Computed values

r²SCAN predicts that Sc2AlBP4 [Pm] (remark: doubtful: the gap is so narrow that the bands may be crossed or inverted) has a calculated band gap of 0.12 eV.
PBE+D3(BJ) predicts that 3R-MoS2 [R3m] has a calculated band gap of 0.77 eV.
PET-OMat-S (machine-learned potential) predicts that a 2D sheet of VS₂ (remark: doubtful: it includes the strain energy of another functional's geometry) has an energy of formation of -0.89 eV per atom.
r2SCAN+D3(BJ) gives NbMoSe₂S₂ [#6] (superlattice period 2 + 2) an energy of formation of -1.00 eV per atom.
r²SCAN gives Ta2VN3 [P-6] (remark: doubtful) a density of states within about 0.4 eV of the Fermi level of 0.189 states/eV per atom.
LDA predicts that Pb4S2SeTe [Pm] (remark: doubtful: it includes the strain energy of another functional's geometry) has an energy of formation of -0.48 eV per atom.
SevenNet-0 (machine-learned potential) gives Pd2Ni2SeSTe2 [P3m1] (2 + 2 superlattice) (remark: doubtful: it relaxed to a cell whose proportions differ from the given one's by over 8%) a volume of 18.4 Å³ per atom.
PET-OMAD-S (machine-learned potential) predicts that Hf₂Zr₂CN₃ [#12] (superlattice period 2 + 2) has a volume of 11.8 Å³ per atom.